r²SCAN run on tetragonal FeCo₄Ir (P4/mmm, No. 123) finished: iron electric field gradient (V_zz) = -0.13 ×10²¹ V/m², iridium electric field gradient (V_zz) = 4.65 ×10²¹ V/m², EFG asymmetry parameter η at the Ir site = 0.00, size of the Ir NMR quadrupolar coupling C_Q = 91.7 MHz, highest NQR transition frequency for Ir = 45.8 MHz
r²SCAN run on monoclinic CaLa₆Mg₂ (C2/m, No. 12) finished: calcium electric field gradient (V_zz) = 1.08 ×10²¹ V/m², EFG asymmetry parameter η at the Ca site = 0.47, size of the Ca NMR quadrupolar coupling C_Q = 1.06 MHz, highest NQR transition frequency for Ca = 0.222 MHz, magnesium electric field gradient (V_zz) = -0.16 ×10²¹ V/m², EFG asymmetry parameter η at the Mg site = 0.53
r²SCAN run on orthorhombic ScHfIr (Pnma, No. 62) finished: iridium electric field gradient (V_zz) = 23.6 ×10²¹ V/m², EFG asymmetry parameter η at the Ir site = 0.22, size of the Ir NMR quadrupolar coupling C_Q = 465 MHz, highest NQR transition frequency for Ir = 234 MHz
r²SCAN run on orthorhombic Nb₁₂AuGa₃ (Pmmm, No. 47) finished: gold electric field gradient (V_zz) = 4.34 ×10²¹ V/m², EFG asymmetry parameter η at the Au site = 0.44, size of the Au NMR quadrupolar coupling C_Q = 57.4 MHz, highest NQR transition frequency for Au = 29.6 MHz
r²SCAN run on tetragonal EuPtGe₃ (I4mm, No. 107) finished: platinum electric field gradient (V_zz) = -7.07 ×10²¹ V/m², EFG asymmetry parameter η at the Pt site = 0.00
r²SCAN run on ZrIrCu (Cmcm) finished: iridium electric field gradient (V_zz) = -9.73 ×10²¹ V/m², EFG asymmetry parameter η at the Ir site = 0.08, size of the Ir NMR quadrupolar coupling C_Q = 192 MHz, highest NQR transition frequency for Ir = 96.1 MHz
r²SCAN run on monoclinic Y₂IrSi (P2₁/m, No. 11) finished: iridium electric field gradient (V_zz) = 31.0 ×10²¹ V/m², EFG asymmetry parameter η at the Ir site = 0.71, size of the Ir NMR quadrupolar coupling C_Q = 612 MHz, highest NQR transition frequency for Ir = 331 MHz, EFG asymmetry parameter η at the Si site = 0.26
r²SCAN run on Ti2PdAuAl2 (P-6m2) finished: gold electric field gradient (V_zz) = 20.4 ×10²¹ V/m², EFG asymmetry parameter η at the Au site = 0.00, size of the Au NMR quadrupolar coupling C_Q = 270 MHz, highest NQR transition frequency for Au = 135 MHz
r²SCAN run on CaRhPtGa2 (I-4m2) finished: rhodium electric field gradient (V_zz) = 1.53 ×10²¹ V/m²
r²SCAN run on Y6PtSn2 (P-62m) finished: platinum electric field gradient (V_zz) = 30.5 ×10²¹ V/m², EFG asymmetry parameter η at the Pt site = 0.00
r²SCAN run on orthorhombic Sr₂IrSi₃ (Fmmm, No. 69) finished: iridium electric field gradient (V_zz) = 32.4 ×10²¹ V/m², EFG asymmetry parameter η at the Ir site = 0.02, size of the Ir NMR quadrupolar coupling C_Q = 640 MHz, highest NQR transition frequency for Ir = 320 MHz
r²SCAN run on triclinic BaIrO₅ (P1̄, No. 2) finished: iridium electric field gradient (V_zz) = 6.71 ×10²¹ V/m², EFG asymmetry parameter η at the Ir site = 0.53